α-aluminium oxide, C–H defect pair (C_O–H_i), in the q = -1 charge state / DFT (r2SCAN) (remark: such values missed their lab check, which had only other elements) / defect-induced change in the 2p binding energy of one aluminum atom 1.8 Å from the center of the defect (initial-state model, relative to the perfect crystal): -1.13 eV / defect-induced change in the 2p binding energy of one aluminum atom 1.9 Å from the center of the defect (initial-state model, relative to the perfect crystal): -1.02 eV / defect-induced change in the 2p binding energy of one aluminum atom 2.0 Å from the center of the defect (initial-state model, relative to the perfect crystal): -1.39 eV / defect-induced change in the 2p binding energy of one aluminum atom 2.3 Å from the center of the defect (initial-state model, relative to the perfect crystal): -1.06 eV / Al 2p binding energy shift from the defect-free crystal in the initial-state approximation, for one atom 2.9 Å from the defect centre (lower value of 2 site types at this distance): -0.36 eV / Al 2p BE(defective) − BE(pristine), initial state only, single atom, higher-valued of 2 kinds of site at 2.9 Å from the defect centre: -0.30 eV